r2SCAN+rVV10 run on free-standing (0001) film of 9 cation layers cut from layered hexagonal (P63/mmc) AlN, indices based on a 3.3 × 3.3 × 4.1 Å unit cell, bare surfaces (remark: not checked against measurements) finished: average bond length of 4-fold coordinated surface N = 1.95 Å, Bader partial charge averaged over surface nitrogen atoms bridging 4 cations = -2.40 e
r2SCAN+rVV10 run on wurtzite GaN (0001) slab model (space group P63mc, 5 cation layers, no substrate), without adsorbed species (remark: not checked against measurements; it may have no barrier to the lower form; only metastable) finished: mean cation–N bond length for 4-coordinate N on the positively polarized surface = 1.96 Å, average net atomic charge (Bader) of nitrogen with 4 cation neighbors at the polarization's positive face = -1.59 e